Simulation summary

film of cubic SrO(100) on t-ZrO2(100), lattice match 4 / r²SCAN+rVV10 / work of separation 1.03 J/m² / shortest distance across 2.08 Å / interface dipole -1.49 eV
Pt(111) on TiO2(101) (rutile type) / r²SCAN+rVV10 with HSE06 band edges / electron barrier 0.880 eV; vs experiment: Pt on TiO2: Schottky barrier for electrons = 0.7 eV (film, nanostructure, Pt/TiO2 nanodiode in reaction gas, current-voltage)
Fm-3m TiN(100) on Fm-3m CrN(100) / r²SCAN+rVV10 (remark: this method failed a lab check: work of separation) / work of separation 3.62 J/m²
orthorhombic Ba3P4(110)/cubic MgRh2O4(100) heterojunction / r²SCAN+rVV10 with HSE06 band edges / valence offset (film less substrate) 1.01 eV / conduction offset (film less substrate) -1.03 eV
F-43m AlSb(110) on F-43m ScNiBi(110) / r²SCAN+rVV10 with HSE06 band edges / valence offset (film less substrate) -1.14 eV / conduction offset (film less substrate) 0.214 eV
rhombohedral RbDyO2(10-11)/tetragonal AgInS2(110) heterojunction / r²SCAN+rVV10 with HSE06 band edges (remark: 4f levels left out) / valence offset (film less substrate) -0.835 eV / conduction offset (film less substrate) 2.75 eV
amorphous Sc0.6B0.4O1.5 on 4H-SiC / r²SCAN with hybrid band edges (remark: a learned potential made the glass; this method failed a lab check: barrier for electrons) / electron barrier 1.28 eV
film of zircon-type TaBO4(110) on monoclinic Al2O3(100) / r²SCAN+rVV10 / work of separation 0.753 J/m² / shortest distance across 1.87 Å / interface dipole 0.255 eV